r2SCAN run on LaAuIn5 (P4/mmm), Al substituting for In (12-fold site), 1 in 20 finished: energy of substitution = 0.44 eV
AM05 run on Cu3MgCa2As4 (P-4m2, tetragonal), Ni on the Cu site (Ni_Cu) (4-fold site), 1 in every 12 substituted finished: mean density of states in a window of roughly ±0.4 eV centred on EF = 0.217 states/eV per atom